Calculations on the reaction Ru(tmm)(CO)3 → Ru(tmm)(CO)2* + CO (Ru(tmm)(CO)3 = tricarbonyl(trimethylenemethane)ruthenium) at a full inhibitor layer of (dimethylamino)trimethylsilane (bound by SiMe3(NMe2) + H* → SiC3H9* + C2H7N; 3.3 per nm²), less one molecule per cell, on Si0.5Ge0.5(100), with OH on each dimer's Si and H on its Ge, on alternate sides of the row (1.22 nm² cell, gas at 10 Pa) with transition-state theory on HSE06-D3(BJ)//r2SCAN+rVV10 (remark: not checked against measurements; a spectator ligand has slipped on or left its metal; from a constrained structure, not a true saddle; one random arrangement of the alloy; the constraint may raise the top; the true top may be higher; with estimated vibrations) yield a log10(r_net / s⁻¹) per site at 150 °C, competing reactions neglected of -19.6, a log10(r_net / s⁻¹) per site at 250 °C, competing reactions neglected of -16.2 and a log10(r_net / s⁻¹) per site at 350 °C, competing reactions neglected of -13.8.
With optB88-vdW//r2SCAN+rVV10, we obtain for the reaction Hf(OtBu)4 → Hf(OtBu)3* + OtBu* (Hf(OtBu)4 = tetrakis(tert-butoxo)hafnium) on Al2O3 (amorphous, 7.2 surface F per nm²) (in-plane cell area 2.22 nm²) (remark: r2SCAN+rVV10 missed its lab check on barriers; a higher saddle may lie on the way; an unconfirmed saddle; one patch of a glass that a learned potential made; the slab has a lower form) an E_TS − E(separated reactants) of -2.62 eV.
Calculations on MoCl5 adsorbed on a full inhibitor layer of ethanethiol (bound by EtSH → C2H5S* + ½ H2; 5.0 per nm²) on clean TiN (100) facet (in-plane cell area 1.78 nm²) with transition-state theory on optB88-vdW//r2SCAN+rVV10 (remark: not checked against measurements; its electronic state is in doubt; the adsorbed precursor is ionized, so this holds only at about one per cell; with estimated vibrations) yield an activation energy for molecular desorption from the Arrhenius equation at 400 °C of 0.83 eV, a log10(k_des/s⁻¹) for molecular desorption at 250 °C of 8.8, a log10(k_des/s⁻¹) for molecular desorption at 400 °C of 10.6 and a log10(k_des/s⁻¹) for molecular desorption at 550 °C of 11.7.
With transition-state theory on HSE06-D3(BJ)//r2SCAN+rVV10, we obtain for (ethylcyclopentadienyl)(pyrrolyl)ruthenium adsorbed on a full inhibitor layer of (dimethylamino)trimethylsilane (bound by SiMe3(NMe2) + H* → SiC3H9* + C2H7N; 2.8 per nm²), less one molecule per cell, on amorphous SiO2 with 4.1 OH per nm² (1.45 nm² cell, gas at 10 Pa) (remark: not checked against measurements; one patch of a glass that a learned potential made; the slab has a lower form; with estimated vibrations) a log10 θ_mol,eq (fractional, non-reactive) at 250 °C of -7.3.